First-principles data

Crystal	Symmetry	Case	Theory	Surface energy [J/m^2]
orthorhombic KMnO4 (001)	Pnma, no. 62	top layer O, then O and K	DFT-r2SCAN	0.16
orthorhombic Sr2SnS5 (041)	P21212, no. 18	top layer 2 S (out of SnS5), then Sr4S3, 2 S, SnS3 (out of SnS5) and Sn	DFT-r2SCAN	0.45
orthorhombic BaLa2NiO5 (011)	Immm, no. 71	top layer a half-occupied layer of Ba, then O	r²SCAN+U	0.89
rhombohedral Sn4P3 (10-14)	R-3m, no. 166	top layer Sn, then P	DFT-r2SCAN	0.44
Ag2B2SeS3	C2	(30-1) surface, ending in S over Ag2B2SeS	DFT-r2SCAN	0.30
orthorhombic LaMg4Pd (101)	Pmma, no. 51	top layer a half-occupied layer of Mg, then La	DFT-r2SCAN	0.91
cubic MnPtSb (100)	F-43m, no. 216	top layer a half-occupied layer of Pt, then MnSb	DFT-r2SCAN	1.24
Y3AlN	Pm-3m	(110) surface, ending in half a plane of Y over YAlN	DFT-r2SCAN	1.47
La2NiGa10	I4/mmm	(101) surface, ending in Ga over Ga, Ga, Ga and La	DFT-r2SCAN	0.97
monoclinic MoSi2O6 (110)	C2/c, no. 15	top layer O, then MoO	r²SCAN+U	1.00
tetragonal BaMgZn2Al (001)	I-4m2, no. 119	top layer a half-occupied layer of Ba, then Zn	DFT-r2SCAN	0.83
cubic Li2AuGe (110)	F-43m, no. 216	top layer Li2AuGe, then Li2AuGe	DFT-r2SCAN	0.82